DFT results

When a (11-20) slab of Hg2ZnS2Se in #156 (film 8.3 angstroms in thickness) is calculated with hybrid DFT (HSE06), the computed minimum direct band gap is 1.805 eV.